DFT results

Si2ON2 [Cmc21, No. 36], B_O center by r²SCAN -> distance from the B atom to its nearest neighbour, Si (charge -3) 1.83 Å, displacement of the B atom from the lattice site (charge -3) 0.68 Å